{"compound": "low-density a-InGaZnO4 model with ρ = 5.53 g·cm⁻³", "system": "O atom (bonded to 2 Ga and 1 Zn at 1.82 to 2.07 Å), defect-free, quenched sample 2", "method": "HSE06 on r²SCAN geometries", "remark": "such values missed their lab check; a learned potential made the glass", "¹⁷O NMR quadrupolar coupling parameter C_Q [MHz]": -5.56}